When Si-doped m-HfO$_2$ (P21/c), 9.38 cat% Si (relaxed lattice parameters and positions (zero stress), one Hf$_{29}$Si$_3$O$_{64}$ SQS, no configurational averaging) is calculated with GGA-PBEsol (remark: not checked against measurements), the orientationally averaged ε$_∞$ is 4.83. When splitting of CCHCHCCC* into CCHCHC* + C2* on the mixed aluminum/iridium-terminated IrAl(110) surface is calculated with r²SCAN+rVV10//rev-vdW-DF2 (remark: not checked against measurements), the ΔE$_{rxn}$ (species adsorbed separately) is 0.07 eV.